MoReS4 [P-6m2, hexagonal] was studied in rev-vdW-DF2, where its ρ_calc equals 6.426 g/cm^3, its nearest-neighbor distance averaged over all atoms equals 2.408 Å, its unit-cell edge length a equals 3.175 Å, its length of lattice vector c equals 12.15 Å and its average nearest-neighbor distance at the 3-coordinate S site equals 2.408 Å.